Computed values

| Formula | Space group | Case | Method | Remark | Result |
|---|---|---|---|---|---|
| NiSi | Pnma | randomly placed W atoms on Ni sites, 12.0 per 100 lattice sites, or 24% of the Ni sites | GGA-PBEsol | a cell changed shape, which a film might not allow | shortest distance from W to the nearest W 2.58 Å; shortest distance from W to the nearest Ni 2.61 Å; shortest distance from W to the nearest Si 2.35 Å; shortest distance from Ni to the nearest Ni 2.48 Å; shortest distance from Ni to the nearest Si 2.20 Å; shortest distance from Si to the nearest Si 2.40 Å |
| isolated Rh adatom on siloxane-terminated α-quartz SiO2(0001) | - | - | r2SCAN+rVV10 | functionals disagree on its spin | distance to the nearest O atom (at the easiest hop's saddle) 2.27 Å; height above the clean surface's outermost atom (at the easiest hop's saddle) 1.86 Å; Bader charge (at the easiest hop's saddle) 0.06 e; magnitude of its Hirshfeld spin moment (at the easiest hop's saddle) 1.05 μB |
| α-quartz GeO2 | - | (Y(Ge) + H(i)) complex, charge +1, spin 1/2, about C1 symmetry, nucleus: O with 1 Ge at 1.79 Å and 1 Y at 3.03 Å, with the most spin | r2SCAN on HSE06 geometries | a lower, rearranged state exists; in a test radical the isotropic part was over 25% off the all-electron value | isotropic ¹⁷O hyperfine coupling a -93.7 MHz; axial ¹⁷O hyperfine coupling b (A∥ = a + 2b) -134 MHz |
| bare GaN(10-10) surface | - | intact adsorbed InMe3, adsorbed at a surface density of 1.01 × 10¹⁴ per cm² | r2SCAN on r2SCAN+rVV10 geometries | at best metastable, as a reacted form is lower | shift of the vacuum level by the adsorbate (relative to the adsorbate-free surface) -0.03 eV |
| hydroxylated monoclinic HfO2(-111) slab carrying 2.3 bridging and 2.3 terminal OH groups per square nanometer | - | band of the bend of OH bonded to two Hf (the lower in wavenumber of 2 such; 2 modes per cell) at the reacting site before the step O-H* + Si2Cl6 → O-Si(SiCl3)Cl2* + HCl (SiCl3 = trichlorosilyl), simulation cell of 1.3 nm² | GGA-PBEsol | such values missed their lab check in r2SCAN+rVV10 | harmonic wavenumber (intensity-weighted mean) 1015 cm-1 |
| gas-phase insertion Ti(CH3)2Cp2 + SiF2 → Ti(SiF2CH3)(CH3)Cp2 | - | - | ωB97X-D3(BJ) | - | Ti-C distance (reacting bond in the first reactant) 2.14 Å; Ti-C Mayer bond order (reacting bond in the first reactant) 1.11; Hirshfeld charge on the Ti in the first reactant 0.34 e |
| product complex of the gas-phase protolysis Ir(acac)3 + HI → Ir(acac)2I + Hacac | - | singlet; Hacac: acetylacetone (enol), acac: acetylacetonate | ωB97X-D3(BJ) | - | entropy at 298 K and 1 bar relative to the separated reactants -130.2 J/(mol K); total Hirshfeld charge on the first reactant's atoms 0.16 e |
| adsorbate-free Ru(0001) | - | band of the skeletal bend at C bonded to O, Ru and W (mixed with the skeletal bend at W bonded to four C and four Ru; the lower in wavenumber of 2 such; one mode per cell) at the reacting site after the step W(CO)5* → W(CO)4* + CO* (earlier: W(CO)6 dissociates at its bond to CO), simulation cell of 1.0 nm² | r2SCAN+rVV10 | the product may have lower forms | share of the named motion in the band 40 % |